Calculated properties

Formula, Method, Remark, "Adatom adsorption energy, E_ads = E(slab+atom) − E(slab) − E(atom) [eV]"
W adatom on Cu(111), r2SCAN+rVV10, this method missed its lab check on metal adatoms, -3.137